Calculated properties

With RPBE//r2SCAN+rVV10, we obtain for the reaction O-Zr(C5H5)(NMe2)2* + H2 → O-ZrH(C5H5)(NMe2)* + HNMe2 (co-reactant's ligand exchange; following O-H* + ZrCp(NMe2)3 → O-Zr(C5H5)(NMe2)2* + HNMe2; the grafted Zr is bonded to one O of the surface) on α-cristobalite SiO2(101) with 4.9 single silanols per nm² (1.63 nm² cell) (remark: not checked against measurements) an energy of adsorption of the unreacted species (exothermic taken as negative) of 0.10 eV and an E_rxn at the preferred site among those considered (non-interacting reactants to non-interacting products) of 0.35 eV.
Calculations on the etch step (*N)2(*NH)SiH + HF(g) → (*N)2SiHF···*NH2 (HF adding across the Si-N back bond (to *NH)) on β-Si3N4(0001) with NH2 and NH coverages of 6.0 and 6.0 nm⁻² (1.50 nm² cell) with HSE06-D3(BJ)//r2SCAN+rVV10 with a CCSD(T) cluster correction (remark: not checked against measurements) yield an adsorption energy of the pre-reaction complex (negative if exothermic) of -0.72 eV.